ScMg4Ag5 intermetallic [P4/mmm] was studied in r2SCAN, where its Sc 3d partial density of states at the Fermi level per eV per Sc atom equals 1.05 and its Ag 4d partial density of states at the Fermi level per eV per Ag atom equals 0.035.
Within r2SCAN, Sc2Pd9Sn intermetallic [P4/mmm] is found to have a Sc 3d partial density of states at the Fermi level per eV per Sc atom of 0.33, a Pd 4d partial density of states at the Fermi level per eV per Pd atom of 0.38, a Sn 5s partial density of states at the Fermi level per eV per Sn atom of 0.081 and a Sn 5p partial density of states at the Fermi level per eV per Sn atom of 0.30.
Within r2SCAN, Zr2Co3Ge4 (zirconium cobalt germanide) [Cmce] is found to have a Zr 4d partial density of states at the Fermi level per eV per Zr atom of 0.71, a Co 3d partial density of states at the Fermi level per eV per Co atom of 0.81, a Ge 4s partial density of states at the Fermi level per eV per Ge atom of 0.016 and a Ge 4p partial density of states at the Fermi level per eV per Ge atom of 0.18.
Within r2SCAN, Y2V2Co15 intermetallic [R-3m] is found to have an Y 4d partial density of states at the Fermi level per eV per Y atom of 0.36, a V 3d partial density of states at the Fermi level per eV per V atom of 0.82 and a Co 3d partial density of states at the Fermi level per eV per Co atom of 0.64.
Rh3BiH (rhodium bismuth hydride) [Pm-3m] was studied in r2SCAN, where its Rh 4d partial density of states at the Fermi level per eV per Rh atom equals 0.98, its Bi 6s partial density of states at the Fermi level per eV per Bi atom equals 0.018, its Bi 6p partial density of states at the Fermi level per eV per Bi atom equals 0.034 and its H 1s partial density of states at the Fermi level per eV per H atom equals 0.001.
Within r2SCAN, Sc6P2Se3S [C2/m] is found to have a Sc 3d partial density of states at the Fermi level per eV per Sc atom of 0.68, a P 3p partial density of states at the Fermi level per eV per P atom of 0.050, a Se 4p partial density of states at the Fermi level per eV per Se atom of 0.064 and a S 3p partial density of states at the Fermi level per eV per S atom of 0.034.
YZr2Cu6 intermetallic [P6/mmm] was studied in r2SCAN, where its Y 4d partial density of states at the Fermi level per eV per Y atom equals 1.04, its Zr 4d partial density of states at the Fermi level per eV per Zr atom equals 1.41 and its Cu 3d partial density of states at the Fermi level per eV per Cu atom equals 0.10.
Ag2InGa2 [P63/mmc] was studied in r2SCAN, where its Ag 4d partial density of states at the Fermi level per eV per Ag atom equals 0.053, its In 5s partial density of states at the Fermi level per eV per In atom equals 0.075, its In 5p partial density of states at the Fermi level per eV per In atom equals 0.34, its Ga 4s partial density of states at the Fermi level per eV per Ga atom equals 0.068 and its Ga 4p partial density of states at the Fermi level per eV per Ga atom equals 0.40.
Within r2SCAN+rVV10, Tl4As [P4/nbm] is found to have a Tl 6s partial density of states at the Fermi level per eV per Tl atom of 0.067, a Tl 6p partial density of states at the Fermi level per eV per Tl atom of 0.28, an As 4s partial density of states at the Fermi level per eV per As atom of 0.043 and an As 4p partial density of states at the Fermi level per eV per As atom of 0.28.
Within r2SCAN, FeRuIrGa intermetallic [F-43m] is found to have a Fe 3d partial density of states at the Fermi level per eV per Fe atom of 0.18, a Ru 4d partial density of states at the Fermi level per eV per Ru atom of 0.70, an Ir 5d partial density of states at the Fermi level per eV per Ir atom of 0.41, a Ga 4s partial density of states at the Fermi level per eV per Ga atom of 0.016 and a Ga 4p partial density of states at the Fermi level per eV per Ga atom of 0.076.
V4W5 [C2/m] was studied in r2SCAN, where its V 3d partial density of states at the Fermi level per eV per V atom equals 0.82 and its W 5d partial density of states at the Fermi level per eV per W atom equals 0.36.
Within r2SCAN, Co2NbGa [P63/mmc] is found to have a Co 3d partial density of states at the Fermi level per eV per Co atom of 0.28, a Nb 4d partial density of states at the Fermi level per eV per Nb atom of 0.33, a Ga 4s partial density of states at the Fermi level per eV per Ga atom of 0.008 and a Ga 4p partial density of states at the Fermi level per eV per Ga atom of 0.12.
Within r2SCAN+rVV10, La14CSb8O7 [P4bm] is found to have a La 5d partial density of states at the Fermi level per eV per La atom of 0.11, a La 4f partial density of states at the Fermi level per eV per La atom of 0.022, a C 2p partial density of states at the Fermi level per eV per C atom of 0.77, a Sb 5s partial density of states at the Fermi level per eV per Sb atom of 0.001, a Sb 5p partial density of states at the Fermi level per eV per Sb atom of 0.086 and an O 2p partial density of states at the Fermi level per eV per O atom of 0.010.
TaPd9Zn2 intermetallic [P4/mmm] was studied in r2SCAN, where its Ta 5d partial density of states at the Fermi level per eV per Ta atom equals 0.46, its Pd 4d partial density of states at the Fermi level per eV per Pd atom equals 0.67 and its Zn 3d partial density of states at the Fermi level per eV per Zn atom equals 0.012.
Nb3InC [Cmcm] was studied in r2SCAN, where its Nb 4d partial density of states at the Fermi level per eV per Nb atom equals 0.76, its In 5s partial density of states at the Fermi level per eV per In atom equals 0.020, its In 5p partial density of states at the Fermi level per eV per In atom equals 0.12 and its C 2p partial density of states at the Fermi level per eV per C atom equals 0.049.
Hf2Ni6Al intermetallic [P-3m1] was studied in r2SCAN, where its Hf 5d partial density of states at the Fermi level per eV per Hf atom equals 0.48, its Ni 3d partial density of states at the Fermi level per eV per Ni atom equals 0.32 and its Al 3p partial density of states at the Fermi level per eV per Al atom equals 0.22.